detailed balance with unit sticking on rev-vdW-DF2 predicts that CH3NCH2/C54-TiSi2(131) (Si/Ti-terminated, axis convention a < b < c) (remark: this method missed its lab check on binding energies) has a base-10 logarithm of the desorption rate constant in s⁻¹ at 200 °C of -4.5, a base-10 logarithm of the desorption rate constant in s⁻¹ at 300 °C of -0.5 and a base-10 logarithm of the desorption rate constant in s⁻¹ at 400 °C of 2.2.
LAK on r²SCAN geometries predicts that an O atom (bonded to 2 In and 2 Zn; 2.78 Å from the defect) at an O vacancy holding one H (charge -1; as H on metal; the missing O was bonded to 1 In, 1 Ga and 2 Zn; nearest metals Zn at 2.0 Å, In at 2.1 Å, Zn at 2.3 Å, Ga at 2.4 Å and Zn at 2.9 Å) in amorphous In-Ga-Zn oxide (In:Ga:Zn = 5:1:6) (remark: such values missed their lab check; a learned potential made the glass; it may ionize in a larger cell; metals trap two of the electrons, and in HSE06 such forms are almost never as stable as charge +1) has a C_Q(¹⁷O) of 1.49 MHz.
r²SCAN gives an In atom (bonded to 6 O; 2.84 Å from the defect) at interstitial H (charge -1; as a hydroxyl; nearest metals Zn at 2.4 Å, Zn at 2.6 Å, In at 2.8 Å, Zn at 3.2 Å and In at 3.3 Å) in low-density non-crystalline InGaZnO4 (mass density 5.53 g/cm³) (remark: not checked against measurements; a learned potential made the glass; metals trap two of the electrons, and in HSE06 such forms are almost never as stable as charge +1; without the cell's charged background, about 0.2 eV higher per unit of positive charge; with the core hole its sign may differ) an initial-state In 1s core-level shift (CLS) from the mean In binding energy in the defect-free film of 0.12 eV and an initial-state In 1s core-level binding energy shift relative to the same atom in the defect-free structure of 0.21 eV.
GGA-PBEsol gives the tin–vacancy pair (Sn_Al–V_Al) in fcc Al (in the lowest form on its migration path) (remark: this method missed its lab check) an Ω_rel of 5.0 Å3.
optB88-vdW//rev-vdW-DF2 predicts that the Langmuir–Hinshelwood reaction PtF6* + SiI3* → PtF5* + SiFI3* on the Si termination of PtSi(011) (axis convention b < a < c) (remark: the same calculation in rev-vdW-DF2 missed its lab check; a pose with a barely broken bond is lower; no saddle, as the path falls straight to the products; further bonds break past the saddle; the top lies below the separated reactants or products) has a barrier along the proposed path, relative to the separately adsorbed reactants of -0.26 eV.
r²SCAN predicts that Pca2₁ ZrO2 with 3.12% Te on the cation sites (stress-free, one quasi-random Zr31TeO64 cell, single domain, axis 1 the long one and 3 along the polarization as counted from fluorite) (remark: not checked against measurements) has a piezoelectric coefficient d33 of -1.4 pm/V, a piezoelectric coefficient d31 of -4.0 pm/V, a piezoelectric coefficient d32 of -2.6 pm/V, a piezoelectric coefficient d15 of -3.6 pm/V, a piezoelectric coefficient d24 of 8.5 pm/V and a d33,f with in-plane substrate clamping, along c of -3.41 pm/V.
rev-vdW-DF2 gives the reaction Al(CH3CH(CH2)CH3)2* + ScCp2Cl* → Al(CH3CH(CH2)CH3)2Cl* + ScCp2* on Al/Sc-terminated Al3Sc(111) (remark: this method missed its lab check) a transition-state energy relative to the separately adsorbed reactants of 0.51 eV.
r²SCAN+rVV10 predicts that a C atom (in CH3; bonded to 3 H, and to Si of the surface) of reacted AlMe3 (split into C2H6Al (on Si) and CH3 (on Si)) on pristine p(2×2)-reconstructed Si(100) with buckled dimers (coverage 0.85 per nm²) (remark: other products may be lower) has an interatomic distance between bonded C and H atoms of 1.09 angstrom, an interatomic distance of the C-Si bond (adsorbate to substrate) of 1.88 angstrom and a vertical distance above the highest heavy atom of the adsorbate-free surface of 1.5 angstrom.